Computed values

bare Cu2O(111), surface Cu atom (bonded to O, and to N of the adsorbate; 0.3 Å below the adsorbate-free surface's top heavy atom) beside reacted SiH2(NHtBu)2 (split into C8H21N2Si (on Cu and O) and OH (with O from the slab, with no bond to the surface)), coverage 0.81 per nm² by PBEsol ΔSCF on r2SCAN+rVV10 geometries (remark: its lab check passed, but had no case like this; another termination may be more stable; the surface is metastable, as it has a lower form; includes a rearrangement of the slab; its calibration, in a metal, may not carry over; other products may be lower; less sure for a transition metal in a compound) -> binding energy Eb of the copper 2p3/2 level with respect to the vacuum level of the surface without adsorbates (calibrated to one measured line) 937.63 eV
cubic diamond (carbon), complex formed by a substitutional N impurity and a substitutional O impurity, charge 0, spin 1/2, about Cs symmetry, nucleus: C with 4 C at 1.54 to 1.55 Å, 2.51 Å from the atom with the most spin, mean of 2 alike by PBEsol on HSE06 geometries -> carbon-13 contact hyperfine coupling 15.4 MHz, dipolar part of the ¹³C hyperfine interaction, (A∥ − A_iso)/2 1.34 MHz, Voronoi spin population of the atom 0.011 electrons
hydroxylated α-cristobalite SiO2(101) (single silanols, 4.9 OH/nm²), reaction O-SiH2(NEt2)* + H2 → O-SiH3* + HNEt2 (co-reactant's ligand exchange; following O-H* + SiH2(NEt2)2 → O-SiH2(NEt2)* + HNEt2; the grafted Si is bonded to one O of the surface), cell area 1.63 nm² by transition-state theory on rev-vdW-DF2//r2SCAN+rVV10 (remark: r2SCAN+rVV10 missed its lab check on barriers; a lower path may exist) -> log10 of the barrier-crossing rate in s⁻¹ per vacant site from the gas phase at 100 °C and 1 Torr -21.3, log10 of the barrier-crossing rate in s⁻¹ per vacant site from the gas phase at 200 °C and 1 Torr -16.0, log10 of the barrier-crossing rate in s⁻¹ per vacant site from the gas phase at 300 °C and 1 Torr -12.5, log10 of the barrier-crossing rate in s⁻¹ per vacant site from the gas phase at 400 °C and 1 Torr -10.1
cubic gallium phosphide in #216, Ni substituting for Ga at the P core of the full 60° dislocation, Burgers vector 1/2⟨110⟩, line along ⟨110⟩, glide plane (111), core structure: glide set, with a 5/7 ring and a single period, one defect per 15.4 Å of line by DFT (r2SCAN) (remark: this method missed its lab check in Si; includes the potential of a charged line, which depends on the cell) -> binding energy to the dislocation (positive = attractive) for a mid-gap Fermi level, charge state +1 at the core and -1 in the bulk 0.56 eV, defect–dislocation binding energy for q = -1, positive for attraction 0.67 eV